Simulation summary

Within optB88-vdW, rock-salt BaO (#225) is found to have a transverse optical phonon frequency at the Γ point of 108 cm⁻¹. When BaO (Fm-3m) is measured, the zone-centre TO phonon is 146 cm⁻¹. CdO (#225) was studied in AM05, where its transverse optical phonon frequency at the Γ point equals 246 cm⁻¹. As measured, it has a zone-centre TO phonon of 270 cm⁻¹ (cubic). Within DFT-HSE06, wulfenite (PbMoO4) (remark: the highest polar mode's) is found to have a transverse optical phonon frequency at the Γ point of 783 cm⁻¹. Within DFT-PBE, xenotime HoPO4 (remark: the highest polar mode's) is found to have a transverse optical phonon frequency at the Γ point of 1013 cm⁻¹.